{"compound": "α-cristobalite SiO₂(101) with a single-silanol density of 4.9 nm⁻²", "system": "band of the Si-O stretch of OH bonded to Si (mixed with the bend of OH bonded to Si; motion of the slab's own bonds; the lower in wavenumber of 2 such; 3 modes per cell) at the reacting site before the step O-HfCl3* + glycol → O-HfCl2(OCH2CH2OH)* + HCl (earlier: HfCl4 binds at O-H and loses Cl as HCl), 1.6 nm² cell", "method": "r2SCAN+rVV10", "average bond length for the stretching mode [Å]": 1.629, "Cartesian interatomic force constant along the bond [eV/Å²]": 26.2, "proportion of the band due to the named motion [%]": 52}